DFT results

Within PBEsol ΔSCF on r²SCAN+rVV10 geometries, a C atom (in a molecule with no bond to the surface; bonded to 3 H and N; one of 8 alike) of intact adsorbed Mo(NMe2)4 on hydroxylated α-cristobalite SiO2(101) (single silanols, 4.9 OH/nm²) (coverage 0.61 per nm²) (remark: its lab check passed, but had no case like this) is found to have a core-level C 1s binding energy (from the vacuum level of the adsorbate-free surface, calibrated to one measured line) of 290.60 eV.

Within HSE06 ΔSCF on r²SCAN+rVV10 geometries, a C atom (bonded to H, 2 C and Co; one of 5 alike) of intact adsorbed CoCp(CO)2 on clean monoclinic HfO2(-111) surface (coverage 0.76 per nm²) (remark: its lab check passed, but had no case like this) is found to have a core-level C 1s binding energy (from the vacuum level of the adsorbate-free surface, calibrated to one measured line) of 289.73 eV.